DFT results

the reaction WOCl2* → WOCl* + Cl* on W(110) by harmonic transition-state theory on RPBE//rev-vdW-DF2 => lg(k_fwd/s⁻¹) at 200 °C 10.0, lg(k_fwd/s⁻¹) at 300 °C 10.5, lg(k_fwd/s⁻¹) at 400 °C 10.8, log10 kb (s⁻¹ per site, unit coverages) at 300 °C 4.6
Al(C2H5)3I(ads) → Al(C2H5)2I(ads) + C2H5(ads) on mixed-terminated (Al/Sc) Al3Sc(111) by harmonic transition-state theory on optB88-vdW//rev-vdW-DF2 (remark: the same calculation in rev-vdW-DF2 missed its lab check on barriers; no saddle, as the path falls straight to the products) => lg(k_fwd/s⁻¹) at 200 °C 6.4, lg(k_fwd/s⁻¹) at 300 °C 7.3, lg(k_fwd/s⁻¹) at 400 °C 7.9
CH2CHCH_ads → CHCHCH_ads + H_ads on silicon-terminated TiSi2(111) with the C54 structure by harmonic transition-state theory on optB88-vdW//rev-vdW-DF2 (remark: the same calculation in rev-vdW-DF2 missed its lab check on barriers; the surface itself rearranges) => lg(k_fwd/s⁻¹) at 200 °C 6.1, lg(k_fwd/s⁻¹) at 300 °C 7.3, lg(k_fwd/s⁻¹) at 400 °C 8.1, log10 kb (s⁻¹ per site, unit coverages) at 300 °C 5.9
the reaction Al(C2H5)3Cl* → Al(C2H5)2Cl* + C2H5* on Al-terminated γ-TiAl(110) by harmonic transition-state theory on RPBE//rev-vdW-DF2 (remark: only an estimate, as no saddle converged) => lg(k_fwd/s⁻¹) at 200 °C 9.2, lg(k_fwd/s⁻¹) at 300 °C 9.9, lg(k_fwd/s⁻¹) at 400 °C 10.5, log10 kb (s⁻¹ per site, unit coverages) at 300 °C 7.6
bond scission of adsorbed CNH2 that gives CNH* and H* on nickel (111) by harmonic transition-state theory on RPBE//rev-vdW-DF2 => lg(k_fwd/s⁻¹) at 200 °C -1.8, lg(k_fwd/s⁻¹) at 300 °C 0.7, lg(k_fwd/s⁻¹) at 400 °C 2.4, log10 kb (s⁻¹ per site, unit coverages) at 300 °C 0.6
Al(CH3)Cl(ads) → AlCl(ads) + CH3(ads) on RuAl(100) with Al termination by harmonic transition-state theory on optB88-vdW//rev-vdW-DF2 (remark: the same calculation in rev-vdW-DF2 missed its lab check on barriers) => lg(k_fwd/s⁻¹) at 200 °C 6.3, lg(k_fwd/s⁻¹) at 300 °C 7.4, lg(k_fwd/s⁻¹) at 400 °C 8.2, log10 kb (s⁻¹ per site, unit coverages) at 300 °C 9.5
bond scission of adsorbed CH2 that gives CH* and H* on molybdenum (321) by harmonic transition-state theory on rev-vdW-DF2 (remark: this method missed its lab check on barriers) => lg(k_fwd/s⁻¹) at 200 °C 10.3, lg(k_fwd/s⁻¹) at 300 °C 10.7, lg(k_fwd/s⁻¹) at 400 °C 11.1, log10 kb (s⁻¹ per site, unit coverages) at 300 °C 4.2
loss of one H atom from adsorbed CH3CHCHC to the Co/Si-terminated CoSi(100) surface, leaving CH2CHCHC* and H* by harmonic transition-state theory on r2SCAN+rVV10//rev-vdW-DF2 (remark: the same calculation in rev-vdW-DF2 missed its lab check on barriers; the slab's lower magnetic state isn't used) => lg(k_fwd/s⁻¹) at 200 °C 3.2, lg(k_fwd/s⁻¹) at 300 °C 4.8, lg(k_fwd/s⁻¹) at 400 °C 6.0, log10 kb (s⁻¹ per site, unit coverages) at 300 °C 6.9
bond scission of adsorbed AlHCl that gives AlCl* and H* on cobalt (0001) by harmonic transition-state theory on optB88-vdW//rev-vdW-DF2 (remark: the same calculation in rev-vdW-DF2 missed its lab check on barriers; the saddle is mainly another motion than the bond's breaking) => lg(k_fwd/s⁻¹) at 200 °C 10.8, lg(k_fwd/s⁻¹) at 300 °C 11.2, lg(k_fwd/s⁻¹) at 400 °C 11.4, log10 kb (s⁻¹ per site, unit coverages) at 300 °C 4.8
surface reaction MoO(OH)Br2(ads) + H(ads) → MoOBr2(ads) + H2O(ads) on Si-terminated hexagonal MoSi2(10-11) by harmonic transition-state theory on optB88-vdW//rev-vdW-DF2 (remark: the same calculation in rev-vdW-DF2 missed its lab check on barriers; only an estimate, as no saddle converged) => log10 of the forward reaction rate per site in s⁻¹ at unit coverages and 200 °C 0.0, log10 of the forward reaction rate per site in s⁻¹ at unit coverages and 300 °C 2.2, log10 of the forward reaction rate per site in s⁻¹ at unit coverages and 400 °C 3.8, log10 kb (s⁻¹ per site, unit coverages) at 300 °C 5.6
reaction Ir(acac)* + O* → Ir* + CH3C(O)2CHC(CH3)O* on Ir(211), acac: acetylacetonate by harmonic transition-state theory on r2SCAN+rVV10//rev-vdW-DF2 (remark: the same calculation in rev-vdW-DF2 missed its lab check on barriers; the barrier may be too low, as DFT didn't follow the whole path; only an estimate, as no saddle converged) => log10 of the forward reaction rate per site in s⁻¹ at unit coverages and 200 °C -5.0, log10 of the forward reaction rate per site in s⁻¹ at unit coverages and 300 °C -1.7, log10 of the forward reaction rate per site in s⁻¹ at unit coverages and 400 °C 0.5, log10 kb (s⁻¹ per site, unit coverages) at 300 °C 9.5
elementary step CH3NH* + * → CH2NH* + H* on θ-CuAl2(001) with Al termination by harmonic transition-state theory on RPBE//rev-vdW-DF2 (remark: the barrier may be too low, as DFT didn't follow the whole path) => lg(k_fwd/s⁻¹) at 200 °C -0.1, lg(k_fwd/s⁻¹) at 300 °C 2.2, lg(k_fwd/s⁻¹) at 400 °C 3.8, log10 kb (s⁻¹ per site, unit coverages) at 300 °C 2.7